Calculations on an O vacancy with added N near the interface of amorphous HfO2 on amorphous InGaZn4O7 (2.7 Å into the amorphous InGaZn4O7 from interface 1) with HISS (remark: one site in one model; the passivant doesn't stay bonded at the defect; the defect moves or rebonds away from this site; includes a wider rearrangement of the stack; an unsure charge correction; its depth differs with its charge; the same calculation in HSE06 missed its lab check) yield a transition level above valence band of amorphous InGaZn4O7 (+5/+4) of 1.95 eV. Calculations on an unsupported 6-cation-layer (010) slab cleaved from ferroelectric o-ZrO2 (Pca21) (polar c axis, 2×1 cell, bare, Ge-doped with 1 Ge replacing Zr per 54 Å² cell, dopants in the second cation layer) with r2SCAN+rVV10 (remark: this method missed its lab check) yield a segregation energy from the film's middle (negative if favorable) of -0.349 eV per Ge. With HSE06, we obtain for a substitutional Ag impurity at the Ti site in tetragonal strontium titanate (I4/mcm) (charge -2, spin 1/2, about Ci symmetry, nucleus: Ti with 6 O at 1.84 to 2.01 Å, 3.89 Å from the atom with the most spin, mean of 2 alike) (remark: hardly checked against measurements for such a metal; some of the distortion may be the host's own) a principal ⁴⁷Ti hyperfine value (smallest in size) of -7.95 MHz, a principal ⁴⁷Ti hyperfine value (middle in size) of -8.02 MHz, a principal ⁴⁷Ti hyperfine value (largest in size) of -12.8 MHz and a core-polarization part of the isotropic ⁴⁷Ti hyperfine coupling of 1.15 MHz. With r²SCAN, we obtain for Ge diffusion via vacancies in iridium monosilicide (Pnma) (substitutional on the Si site, paired with a Si vacancy, b < a < c setting) (remark: not checked against measurements; activation energies built on it missed their lab check) a migration barrier (along [010]) of 1.33 eV, a upper bound on the migration barrier (in all three dimensions) of 1.96 eV and a top of the highest hop in which the guest moves (above the lowest guest-vacancy pair) of 1.12 eV. Calculations on a Cl–Na defect pair (Cl_O–Na_Cu) in cuprite cuprous oxide (charge +1, atom: Cl with 3 Cu at 2.11 to 2.18 Å and 1 Na at 2.51 Å, part of the defect) with r²SCAN yield a Bader charge of Cl (ground state) of -0.57 e. With r2SCAN+rVV10, we obtain for the etch step (*Ge)2Ge(OH)2 + H2O(g) → (*Ge)Ge(OH)3 + *GeH (H2O breaking the Ge-Ge back bond; once the site has reacted with 1 H2O) on germanium (100) surface in the 2×1 reconstruction with one hydrogen atom at each end of every dimer (lateral cell size: 1.28 nm²) (remark: its k-points omit Γ, so the gap may be too wide) a highest occupied level of the slab (before the step, relative to vacuum) of -4.94 eV and a lowest unoccupied level of the slab (before the step, relative to vacuum) of -3.51 eV. Calculations on the reaction O-AlEt2* + H2O → O-AlEt(OH)* + C2H6 (co-reactant's ligand exchange; following O-H* + AlEt3 → O-AlEt2* + C2H6; the grafted Al is bonded to one O and one OH of the surface) on amorphous Ta2O5 with 4.7 OH per nm² (1.27 nm² cell) with r2SCAN+rVV10 (remark: one patch of a glass that a learned potential made) yield a length of the new Al-O bond in the product of 1.72 Å and a length of the new H-O bond in the product of 0.96 Å. With binary-encounter-Bethe (BEB) theory on G0W0 levels//ωB97X-D3(BJ), we obtain for gaseous AlH2(NHtBu) (name: (tert-butylamido)dihydridoaluminium) (remark: not checked against measurements) a total electron-impact ionization cross section at 70 eV of 18.1 Å², a total electron-impact ionization cross section at 100 eV of 17.4 Å², a total electron-impact ionization cross section at 200 eV of 13.5 Å², a total electron-impact ionization cross section at 500 eV of 7.78 Å² and a total electron-impact ionization cross section at 1000 eV of 4.68 Å². With optB88-vdW//rev-vdW-DF2, we obtain for SiHCl2 adsorbed on Si-terminated Mo3Si(110) precovered with 7.4 Br per nm² (1.35 nm² cell) (remark: the same calculation in rev-vdW-DF2 missed its lab check on clean surfaces; an adsorbed state may be short-lived) a formation energy (against HCl(g), SiH4(g) and H2(g)) of -0.88 eV and a change in adsorption energy from the clean surface (positive if weaker) of 1.96 eV. Calculations on the second transition state in the aqueous cleavage of the Si-O bond of Si(OH)2-O in the ring Si(OH)2O(SiH2O)4 (a cluster model of SiO2) by H2F3⁻ (3 further explicit waters, etchant at 1 mol/L, associative path; at this point: Si-O breaks and 2 H transfers) with B3LYP-D4/C-PCM yield a Si-O distance (bond to the leaving group) of 1.944 Å and a magnitude of the imaginary frequency of 373 cm-1. Calculations on one helium atom introduced into the amorphous TaN structure (no ZPVE, mean of per-cell values) with RPBE on rescaled r2SCAN geometries (remark: not checked against measurements; one hop may have a higher saddle; an unconverged hop may be higher; the chain of hops may not join up in DFT; for H in metallic glasses such barriers are mostly above the measured ones; a learned potential made the glass) yield an activation energy of permeation (per atom, from He gas) of 3.99 eV and an activation energy of diffusion of 3.10 eV. With harmonic transition-state theory on optB88-vdW//rev-vdW-DF2, we obtain for the cleavage of adsorbed RuF5 to adsorbed RuF4 plus adsorbed F on Ru/Si-terminated CsCl-type RuSi(110) precovered to 7.2 CH3 per nm² (periodic surface cell of 0.97 square nanometres) (remark: the same calculation in rev-vdW-DF2 missed its lab check on clean surfaces' barriers; the saddle has no imaginary mode on a rigid slab; the surface itself rearranges; the layer rearranges into a higher form than its reference, and a lower one may exist; the saddle is mainly another motion than the bond's breaking; may be too fast, as any rise to the separated fragments isn't counted) a log10 of the reaction probability per collision from the gas (300 °C, if the layer doesn't block it) of 0.0.